CdZr [P4/nmm, no. 129], (001) slab, 8.9 Å slab; r2SCAN+SOC; computed band-gap energy 0.00 eV